DFT-PBEsol run on Cs2NaScH6 (space group Fm-3m) finished: reciprocal of the direction-averaged inverse hole effective mass = 0.998 m_e, modulus of rigidity (Hill average) = 14.79 GPa, polycrystalline Young's modulus (Hill) = 35.92 GPa, c11 = 33.94 GPa, c12 = 14.43 GPa
hybrid DFT (HSE06) run on ordered In0.5Ga0.5As0.75Sb0.25 (space group Cmm2, orthorhombic) finished: reciprocal of the direction-averaged inverse hole effective mass = 0.061 m_e
DFT-PBEsol run on BrF3K2Pd (space group Amm2, orthorhombic) (remark: doubtful) finished: reciprocal of the direction-averaged inverse hole effective mass = 1.668 m_e
vdW-DF-C09 run on CCa2I2N2 (space group C2/m, monoclinic) finished: reciprocal of the direction-averaged inverse hole effective mass = 0.788 m_e, modulus of rigidity (Hill average) = 10.82 GPa, polycrystalline Young's modulus (Hill) = 28.37 GPa, Poisson's ratio (Voigt–Reuss–Hill average) = 0.311, aggregate compressional wave velocity VP = 3.297 km s⁻¹
GLLB-SC run on Be3CdS2Te2 (space group Pm, monoclinic) finished: reciprocal of the direction-averaged inverse hole effective mass = 0.351 m_e
DFT-PBEsol run on ordered CuAlSe0.5S1.5 (space group C2, monoclinic) finished: reciprocal of the direction-averaged inverse hole effective mass = 0.532 m_e, modulus of rigidity (Hill average) = 34.39 GPa, polycrystalline Young's modulus (Hill) = 91.08 GPa, largest normal-mode wavenumber at the simulation cell's Brillouin-zone center = 430.2 1/cm, ΔE_mix vs. I-42d CuAlSe2 and I-42d CuAlS2 = 4.611 meV per atom, Poisson's ratio (Voigt–Reuss–Hill average) = 0.324
mBEEF run on Li2SrTe2 (space group P-3m1, trigonal) finished: reciprocal of the direction-averaged inverse hole effective mass = 0.519 m_e
LDA+SOC run on AsMgPSi (space group I2_12_12_1, orthorhombic) finished: reciprocal of the direction-averaged inverse hole effective mass = 0.274 m_e
DFT (LDA) run on TiAuIn (space group F-43m) finished: reciprocal of the direction-averaged inverse hole effective mass = 0.951 m_e, modulus of rigidity (Hill average) = 44.32 GPa, polycrystalline Young's modulus (Hill) = 119.6 GPa, c11 = 178.2 GPa, c12 = 108.5 GPa
BEEF-vdW run on ordered Cu2ZnSi0.5Ge0.5S4 (space group Pm, monoclinic) finished: reciprocal of the direction-averaged inverse hole effective mass = 0.652 m_e
hybrid DFT (HSE06) run on CsF5FrRh (space group Pmmm, orthorhombic) finished: reciprocal of the direction-averaged inverse hole effective mass = 5.764 m_e, modulus of rigidity (Hill average) = 13.29 GPa, polycrystalline Young's modulus (Hill) = 33.65 GPa, largest normal-mode wavenumber at the simulation cell's Brillouin-zone center = 523.6 1/cm, Poisson's ratio (Voigt–Reuss–Hill average) = 0.266, aggregate compressional wave velocity VP = 2.895 km s⁻¹
TASK run on AsCl5Rb2 (space group I4mm, tetragonal) (remark: doubtful) finished: reciprocal of the direction-averaged inverse hole effective mass = 2.876 m_e
DFT-PBEsol run on AgNaRb2Te4Ti (space group C222, orthorhombic) finished: reciprocal of the direction-averaged inverse hole effective mass = 0.624 m_e, modulus of rigidity (Hill average) = 7.46 GPa, polycrystalline Young's modulus (Hill) = 19.35 GPa, Poisson's ratio (Voigt–Reuss–Hill average) = 0.297, aggregate compressional wave velocity VP = 2.423 km s⁻¹
SOGGA run on InAl2GaO6 (space group Cm) finished: reciprocal of the direction-averaged inverse hole effective mass = 2.530 m_e, ΔE_mix vs. Cm InAl3O6 and Cm InGa3O6 = 3.186 meV per atom
hybrid DFT (HSE06) run on Na2PbHgCl6 (space group R3) finished: reciprocal of the direction-averaged inverse hole effective mass = 1.276 m_e
WC run on AgTlTe (space group Cmcm) (remark: doubtful: the gap is so narrow that the bands may be inverted) finished: reciprocal of the direction-averaged inverse hole effective mass = 0.380 m_e